DFT-r2SCAN predicts that Cr3Mn (Immm) has an average QTAIM charge of Cr of 0.04 e and an average QTAIM charge of Mn of -0.12 e. DFT-r2SCAN gives Sr6PtAu3 (P21/c) an average QTAIM charge of Sr of 1.27 e, an average QTAIM charge of Pt of -2.14 e and an average QTAIM charge of Au of -1.83 e.